Q: What does r2SCAN give for orthorhombic InLa2 (space group Pnma)?
A: The nearest neighbours (La–In) is 3.28 Å.

Q: What does r2SCAN give for orthorhombic GaAg2Mg8 (space group Immm)?
A: The nearest neighbours (Mg–Ag) is 2.83 Å, the nearest neighbours (Mg–Ga) is 2.83 Å and the nearest neighbours (Mg–Mg) is 2.95 Å.

Q: What does r2SCAN give for cubic Np3SrCs4O12 (space group Im-3m)?
A: The nearest neighbours (Np–O) is 1.91 Å, the nearest neighbours (Sr–O) is 2.52 Å and the nearest neighbours (Cs–O) is 3.13 Å.

Q: What does r2SCAN give for tetragonal Pa2Na2RbO7 (space group I4/mmm)?
A: The nearest neighbours (Pa–O) is 2.03 Å, the nearest neighbours (Na–O) is 2.31 Å and the nearest neighbours (Rb–O) is 3.09 Å.

Q: What does r2SCAN+rVV10 give for monoclinic Hg2Ba3P4 (space group C2/m)?
A: The nearest neighbours (P–P) is 2.22 Å, the nearest neighbours (Hg–P) is 2.64 Å and the nearest neighbours (Ba–P) is 3.22 Å.

Q: What does r2SCAN give for orthorhombic Al2SrGe2 (space group Pnma)?
A: The nearest neighbours (Al–Ge) is 2.51 Å and the nearest neighbours (Sr–Ge) is 3.21 Å.

Q: What does r2SCAN+rVV10 give for Fe4TeSe3 (space group Amm2)?
A: The nearest neighbours (Fe–Se) is 2.42 Å and the nearest neighbours (Fe–Te) is 2.60 Å.

Q: What does r2SCAN+U+rVV10 give for TlAg2MnCl6 (space group P1)?
A: The nearest neighbours (Mn–Cl) is 2.51 Å, the nearest neighbours (Ag–Cl) is 2.54 Å and the nearest neighbours (Tl–Cl) is 3.03 Å.

Q: What does r2SCAN+U give for rhombohedral Cr7Ba2O14 (space group R-3m)?
A: The nearest neighbours (Cr–O) is 1.75 Å and the nearest neighbours (Ba–O) is 2.83 Å.

Task: estimate the r2SCAN result for monoclinic Ga5Mg (space group Cm).
Answer: nearest neighbours (Ga–Ga) 2.76 Å and nearest neighbours (Mg–Ga) 2.84 Å

Q: What does r2SCAN give for La6Pt13Zn4 (space group Im-3m)?
A: The nearest neighbours (Pt–Zn) is 2.64 Å and the nearest neighbours (La–Pt) is 2.95 Å.

Task: estimate the r2SCAN result for orthorhombic Cu5Mg8Y5 (space group Pmma).
Answer: nearest neighbours (Mg–Cu) 2.67 Å and nearest neighbours (Y–Cu) 2.96 Å

Task: estimate the r2SCAN result for hexagonal InCoHf (space group P-62m).
Answer: nearest neighbours (Co–In) 2.58 Å and nearest neighbours (Hf–Co) 2.80 Å

Task: estimate the r2SCAN+rVV10 result for rhombohedral NpSc3K3Te8 (space group R-3m).
Answer: nearest neighbours (Sc–Te) 2.94 Å, nearest neighbours (Np–Te) 3.06 Å and nearest neighbours (K–Te) 3.47 Å

Task: estimate the r2SCAN result for monoclinic Au2Sr4Ba (space group P2_1/m).
Answer: nearest neighbours (Sr–Au) 3.08 Å and nearest neighbours (Ba–Au) 3.22 Å

Task: estimate the r2SCAN+rVV10 result for C36H20N10O10Pb2 (space group P-1).
Answer: nearest neighbours (C–H) 1.08 Å, nearest neighbours (O–N) 1.23 Å, nearest neighbours (C–O) 1.25 Å, nearest neighbours (C–N) 1.32 Å, nearest neighbours (C–C) 1.37 Å and nearest neighbours (Pb–O) 2.46 Å

Task: estimate the r2SCAN+U result for monoclinic SnCuTeO6 (space group C2/c).
Answer: nearest neighbours (Te–O) 1.91 Å, nearest neighbours (Cu–O) 1.99 Å and nearest neighbours (Sn–O) 2.02 Å

Q: What does r2SCAN+rVV10 give for monoclinic AuH3SBr3 (space group Pc)?
A: The nearest neighbours (H–S) is 1.36 Å, the nearest neighbours (H–Br) is 2.25 Å and the nearest neighbours (Au–Br) is 2.47 Å.

Q: What does r2SCAN+rVV10 give for Rb2MgZnBi2 (space group Ibam)?
A: The nearest neighbours (Zn–Bi) is 2.88 Å, the nearest neighbours (Mg–Bi) is 2.98 Å and the nearest neighbours (Rb–Bi) is 3.59 Å.

Q: What does r2SCAN give for LaMgSn6 (space group P4/mmm)?
A: The nearest neighbours (Sn–Sn) is 3.15 Å, the nearest neighbours (Mg–Sn) is 3.17 Å and the nearest neighbours (La–Sn) is 3.44 Å.

Q: What does r2SCAN+rVV10 give for monoclinic Tl6Br5F (space group C2/m)?
A: The nearest neighbours (Tl–F) is 2.76 Å and the nearest neighbours (Tl–Br) is 3.18 Å.

Task: estimate the r2SCAN result for La3Rh4Si2 (space group C2/m).
Answer: nearest neighbours (Rh–Si) 2.35 Å and nearest neighbours (La–Rh) 2.98 Å

Task: estimate the r2SCAN result for monoclinic AgZrO5As (space group C2/c).
Answer: nearest neighbours (As–O) 1.69 Å, nearest neighbours (Zr–O) 2.02 Å and nearest neighbours (Ag–O) 2.26 Å

Q: What does r2SCAN+rVV10 give for monoclinic PtSrBr6 (space group C2/c)?
A: The nearest neighbours (Pt–Br) is 2.48 Å and the nearest neighbours (Sr–Br) is 3.13 Å.

Task: estimate the r2SCAN result for Au6Zn3Ga (space group P21/m).
Answer: nearest neighbours (Au–Ga) 2.56 Å and nearest neighbours (Au–Zn) 2.61 Å

Task: estimate the r2SCAN result for ZrCo4B4 (space group P42/n).
Answer: nearest neighbours (B–B) 1.76 Å, nearest neighbours (Co–B) 2.00 Å and nearest neighbours (Zr–B) 2.77 Å

Q: What does r2SCAN give for orthorhombic Al2InY8 (space group Immm)?
A: The nearest neighbours (Y–Al) is 3.12 Å, the nearest neighbours (Y–Y) is 3.24 Å and the nearest neighbours (Y–In) is 3.35 Å.

Task: estimate the r2SCAN result for orthorhombic Cu2La3Ca (space group Pmc2_1).
Answer: nearest neighbours (La–Cu) 2.90 Å and nearest neighbours (Ca–Cu) 3.00 Å

Task: estimate the r2SCAN result for Rb2EuP4O12 (space group I-4).
Answer: nearest neighbours (P–O) 1.48 Å, nearest neighbours (Eu–O) 2.54 Å and nearest neighbours (Rb–O) 2.87 Å

Task: estimate the r2SCAN result for triclinic Zn2Ag2F7 (space group P-1).
Answer: nearest neighbours (Zn–F) 1.96 Å and nearest neighbours (Ag–F) 2.17 Å

Q: What does r2SCAN give for tetragonal PbHg4Li5 (space group P4/mmm)?
A: The nearest neighbours (Li–Hg) is 2.85 Å and the nearest neighbours (Li–Pb) is 3.08 Å.

Q: What does r2SCAN+rVV10 give for monoclinic In3K2RbBr6 (space group C2/m)?
A: The nearest neighbours (In–Br) is 3.18 Å, the nearest neighbours (K–Br) is 3.23 Å and the nearest neighbours (Rb–Br) is 3.35 Å.